Simulation summary

| Formula | Space group | Functional | DOS within ~0.4 eV of E_F [states/eV per atom] |
|---|---|---|---|
| Al3Ag8 | C2/m | LDA (VWN) | 0.273 |